DFT results

BCo4U (P6/mmm, hexagonal) | DFT-r2SCAN | atomic volume 11.9 A^3/atom
BaZn2O3 (Cmc21) | DFT-r2SCAN | atomic volume 14.9 A^3/atom